Within r2SCAN+rVV10, a shorted capacitor of tetragonal (P4mm) PbTiO3 (001) between Ni-ended NiAl(001) electrodes (17 cation planes thick, ending in TiO2, CsCl-type NiAl strained to fit the film, abrupt single-domain model) (remark: not checked against measurements; carriers spilled into the film in r2SCAN+rVV10, so barriers and fields reflect a pinned band edge, not the interface) is found to have an out-of-plane polarization of the mid-film structure, evaluated at zero field of 72.3 μC/cm2 and an electric displacement field at the center of the film of 70.2 μC/cm2.

Within r2SCAN+rVV10, a shorted thin-film capacitor of wurtzite-structured ZnO(0001) with N-terminated NbN(111) as top and bottom electrodes (8 cation planes thick, rock-salt NbN strained to fit the film, abrupt single-domain model) (remark: not checked against measurements; an electrode reconstructed; carriers spilled into the film in r2SCAN+rVV10, so barriers and fields reflect a pinned band edge, not the interface) is found to have a zero-field out-of-plane polarisation of the structure at the film centre, referenced to the layered hexagonal structure of 86.4 μC/cm2.

Within r2SCAN+rVV10, a parallel-plate capacitor of wurtzite-type Al0.67Sc0.33N(0001) with both Pt(111) plates grounded (8 cation planes thick, ordered alloy with zigzag chains of the rarer cation, fcc Pt strained to fit the film, abrupt single-domain model) (remark: not checked against measurements) is found to have a zero-field out-of-plane polarisation of the structure at the film centre, referenced to the layered hexagonal structure of 108.1 μC/cm2, an electric displacement field at the center of the film of 109.1 μC/cm2, a relative change in out-of-plane lattice spacing from bulk to film center at the same in-plane lattice of 0.2 % and a mean out-of-plane polar shift between the cation and anion sublattices in the bulk of 0.50 Å.

a (001)-oriented ferroelectric BaTiO3 film (P4mm) sandwiched between short-circuited iridium-terminated IrAl(001) electrodes (16 cation planes thick, ending in TiO2 below and BaO above, CsCl-type IrAl strained to fit the film, abrupt single-domain model, polarized toward the top interface) was studied in r2SCAN+rVV10 (remark: not checked against measurements; the electrode is strained by up to 6.2%), where its out-of-plane polarization of the mid-film structure, evaluated at zero field equals 37.7 μC/cm2, its electric displacement field at the center of the film equals 38.3 μC/cm2 and its relative change in out-of-plane lattice spacing from bulk to film center at the same in-plane lattice equals 0.4 %.

a shorted capacitor of wurtzite AlN (0001) between O-ended IrO2(100) electrodes (8 cation planes thick, rutile IrO2 strained to fit the film, single domain) was studied in r2SCAN+rVV10 (remark: not checked against measurements; an electrode reconstructed; an interface reacted), where its zero-field out-of-plane polarisation of the structure at the film centre, referenced to the layered hexagonal structure equals 134.2 μC/cm2, its electric displacement field at the center of the film equals 133.5 μC/cm2 and its relative change in out-of-plane lattice spacing from bulk to film center at the same in-plane lattice equals -0.1 %.

Within r2SCAN+rVV10, a shorted capacitor of wurtzite Al0.67Sc0.33N (0001) between Al(111) electrodes (12 cation planes thick, ordered alloy with zigzag chains of the rarer cation, fcc Al strained to fit the film, abrupt single-domain model) (remark: not checked against measurements; an electrode reconstructed) is found to have a zero-field out-of-plane polarisation of the structure at the film centre, referenced to the layered hexagonal structure of 107.1 μC/cm2, an electric displacement field at the center of the film of 107.5 μC/cm2 and a relative change in out-of-plane lattice spacing from bulk to film center at the same in-plane lattice of 0.0 %.

Within r2SCAN+rVV10, a short-circuited WN(0001)/Hf0.5Zr0.5O2(001)/WN(0001) capacitor with a polar Pca2_1 film and W-terminated electrodes (8 cation planes thick, ordered alloy, NiAs-type WN strained to fit the film, abrupt single-domain model, polarization counted from cubic fluorite) (remark: not checked against measurements; the electrode is strained by up to 7.2%) is found to have a zero-field P_z of the mid-film structure (cubic fluorite reference) of 55.2 μC/cm2, an electric displacement field at the center of the film of 55.1 μC/cm2 and a relative change in out-of-plane lattice spacing from bulk to film center at the same in-plane lattice of -0.2 %.

Within r2SCAN+rVV10, a short-circuited TaC(111)/ZrO2(001)/TaC(111) capacitor with a polar Pca2_1 film and Ta-terminated electrodes (8 cation planes thick, rock-salt TaC strained to fit the film, abrupt single-domain model, polarization counted from cubic fluorite) (remark: not checked against measurements) is found to have a zero-field P_z of the mid-film structure (cubic fluorite reference) of 61.3 μC/cm2, an electric displacement field at the center of the film of 62.8 μC/cm2, a relative change in out-of-plane lattice spacing from bulk to film center at the same in-plane lattice of -0.4 % and a mean out-of-plane polar shift between the cation and anion sublattices in the bulk of 0.29 Å.

Within r2SCAN+rVV10, an orthorhombic (Pca2_1) HfO2(111) ferroelectric capacitor with Ru(0001) electrodes at zero bias (6 cation planes thick, hcp Ru strained to fit the film, abrupt single-domain model, polarization counted from cubic fluorite) (remark: not checked against measurements) is found to have a zero-field P_z of the mid-film structure (cubic fluorite reference) of 34.6 μC/cm2, an electric displacement field at the center of the film of 35.2 μC/cm2, a relative change in out-of-plane lattice spacing from bulk to film center at the same in-plane lattice of 0.0 % and a mean out-of-plane polar shift between the cation and anion sublattices in the bulk of 0.17 Å.

Within r2SCAN+rVV10, a short-circuited Pt(001)/PbTiO3(001)/Pt(001) capacitor with a tetragonal P4mm film (17 cation planes thick, ending in PbO, at -1% biaxial strain, fcc Pt strained to fit the film, abrupt single-domain model) (remark: not checked against measurements) is found to have an out-of-plane polarization of the mid-film structure, evaluated at zero field of 97.5 μC/cm2, an electric displacement field at the center of the film of 96.8 μC/cm2, a relative change in out-of-plane lattice spacing from bulk to film center at the same in-plane lattice of -0.5 % and a mean out-of-plane polar shift between the cation and anion sublattices in the bulk of 0.47 Å.

a shorted capacitor of wurtzite AlN (0001) between Pt(111) electrodes (6 cation planes thick, fcc Pt strained to fit the film, abrupt single-domain model) was studied in r2SCAN+rVV10 (remark: not checked against measurements; the film is so thin that its interfaces distort its middle; an electrode reconstructed), where its zero-field out-of-plane polarisation of the structure at the film centre, referenced to the layered hexagonal structure equals 135.2 μC/cm2, its electric displacement field at the center of the film equals 135.2 μC/cm2 and its relative change in out-of-plane lattice spacing from bulk to film center at the same in-plane lattice equals 0.0 %.

a shorted capacitor of wurtzite Al0.67Sc0.33N (0001) on Pt(111) and under Al(111) (8 cation planes thick, ordered alloy with zigzag chains of the rarer cation, fcc Pt and fcc Al strained to fit the film, abrupt single-domain model, polarized toward the top interface) was studied in r2SCAN+rVV10 (remark: not checked against measurements), where its zero-field out-of-plane polarisation of the structure at the film centre, referenced to the layered hexagonal structure equals 101.4 μC/cm2, its electric displacement field at the center of the film equals 99.4 μC/cm2, its relative change in out-of-plane lattice spacing from bulk to film center at the same in-plane lattice equals -0.4 % and its mean out-of-plane polar shift between the cation and anion sublattices in the bulk equals 0.50 Å.